## dried a-SiO2 with strained, exposed Si sites and 1.4 free OH/nm², reaction Ru(EtCp)2 → RuC14H17* + H* (Ru(EtCp)2 = bis(ethylcyclopentadienyl)ruthenium) at a full inhibitor layer of aniline (bound by aniline → C6H6N* + H*; 1.4 per nm²), less one molecule per cell,, 10 Pa gas pressure, 1.45 nm² cell
transition-state theory on r²SCAN+rVV10 results
remark: not checked against measurements; an unconfirmed saddle; crowded by its periodic images; one patch of a glass that a learned potential made; the slab has a lower form; with estimated vibrations
Arrhenius activation energy referenced to the adsorbed state at 250 °C: 0.71 eV
log10 of the pre-exponential factor for the reaction from the adsorbed state in s⁻¹ at 250 °C: 11.1
log k (base 10, k in s⁻¹) for the surface reaction from the adsorbed state at 250 °C: 4.2

## OH-terminated a-WO3 (4.1 OH/nm²) as a model for tungsten native oxide, H2 adsorbed on a full inhibitor layer of trimethoxy(propyl)silane (bound by Si(nPr)(OMe)3 + H* → SiC5H13O2* + CH4O; 2.0 per nm²), slab cell with a surface area of 1.46 nm²
optB88-vdW//r²SCAN+rVV10 results
remark: r2SCAN+rVV10 missed its lab check on layers' densities and losses; one patch of a glass that a learned potential made
adsorption energy for molecular (undissociated) adsorption, negative if favourable: -0.09 eV

## a-HfO2 with a surface OH coverage of 6.7 per nm², reaction O-H* + HfCpCl3 → O-HfCl3* + CpH (HfCpCl3 = trichloro(cyclopentadienyl)hafnium) at a full inhibitor layer of acetylacetone (enol) (bound by Hacac + OH* → C5H7O2* + H2O; 3.3 per nm²), less one molecule per cell,, slab cell with a surface area of 1.19 nm²
ωB97M-V//r²SCAN+rVV10 results
remark: not checked against measurements; one patch of a glass that a learned potential made
apparent activation energy relative to the separated reactants: 0.95 eV
E_TS − E_IS, with the adsorbed state as initial state (IS): 1.54 eV
inhibitor-induced shift in transition-state energy (inhibited minus uninhibited surface, each at its best site): 2.09 eV
ΔE, separated reactants → adsorbed products: -0.02 eV
reaction energy between isolated reactants and isolated products: -1.60 eV

## Ru (0001), bare, TiI4 adsorbed on a full inhibitor layer of aniline (bound by aniline → C6H6N* + ½ H2; 1.9 per nm²), slab cell with a surface area of 1.57 nm²
transition-state theory on rev-vdW-DF2//r²SCAN+rVV10 results
remark: not checked against measurements; with estimated vibrations
Arrhenius activation energy for molecular desorption (400 °C): 3.03 eV
common logarithm of k_des in s⁻¹ for the molecularly adsorbed species leaving intact at 250 °C: -11.1
common logarithm of k_des in s⁻¹ for the molecularly adsorbed species leaving intact at 400 °C: -4.5
common logarithm of k_des in s⁻¹ for the molecularly adsorbed species leaving intact at 550 °C: -0.4

## TiN(111) with a full monolayer of O at the next-layer N lattice sites and 1/3 ML H bonded to O, methoxo(methyl)bis(methylcyclopentadienyl)hafnium adsorbed, slab cell with a surface area of 1.62 nm²
r²SCAN+rVV10 results
shortest distance from the molecule's O to the surface's H: 1.65 Å
max. Δd/d_0 of the molecule's Hf-O bonds on adsorption: 4 %
sum of the Bader net atomic charges over the adsorbed molecule: 0.05 e

## Cu (111), bare, reaction [C6H6N]* + SiH(NMe2)3 → NMe2* + [C6H6N]SiH(NMe2)2 (SiH(NMe2)3 = tris(dimethylamino)silane) at a full inhibitor layer of aniline (bound by aniline → C6H6N* + ½ H2; 5.4 per nm²), slab cell with a surface area of 1.48 nm²
r²SCAN+rVV10 results
remark: not checked against measurements; a surface atom is drawn up, over an unknown barrier
ΔE, separated reactants → adsorbed products: 1.42 eV
reaction energy between isolated reactants and isolated products: 2.16 eV

## W (110), bare, (cyclopentadienyl)tris(dimethylamido)hafnium adsorbed on a full inhibitor layer of butyltrihydroxysilane (bound by Si(nBu)(OH)3 → SiC4H11O3* + ½ H2; 5.4 per nm²), less one molecule per cell,, slab cell with a surface area of 1.48 nm²
r²SCAN+rVV10 results
remark: the reference layer relaxed to a lower form
shortest Hf–H distance between the molecule and an inhibitor (Hf in the molecule, H in the inhibitor): 3.45 Å
vertical distance of the precursor's Hf above the undisturbed layer's highest heavy atom: 3.1 Å
sum of the Bader net atomic charges over the adsorbed molecule: 0.02 e

## amorphous Al2O3 with 7.2 OH per nm², reaction [C6H5FN]* + MoCl5 → Cl* + [C6H5FN]MoCl4 at a full inhibitor layer of FC6H4NH2 (bound by FC6H4NH2 + OH* → C6H5NF* + H2O; 3.6 per nm²), 1.11 nm² cell
r²SCAN+rVV10 results
remark: not checked against measurements; in the adsorbed product the ligand only bridges to the surface; one patch of a glass that a learned potential made; the slab has a lower form
ΔE, separated reactants → adsorbed products: 0.31 eV

## amorphous Si3N4 with 4.3×10¹⁴ cm⁻² NH2 and 4.3×10¹⁴ cm⁻² NH, reaction Ru(cymene)(chd) → Ru(cymene)* + chd (Ru(cymene)(chd) = (1,3-cyclohexadiene)(p-cymene)ruthenium), 10 Pa gas pressure, 1.16 nm² cell
transition-state theory on HSE06-D3(BJ)//r²SCAN+rVV10 results
remark: r2SCAN+rVV10 missed its lab check on sticking probabilities; a lower path may exist; its edge-sharing tetrahedra may be unusually reactive; one patch of a glass that a learned potential made; the slab has a lower form
log10 of the net turnover frequency in s⁻¹ at 150 °C, neglecting competing reactions: -25.5
log10 of the net turnover frequency in s⁻¹ at 250 °C, neglecting competing reactions: -21.0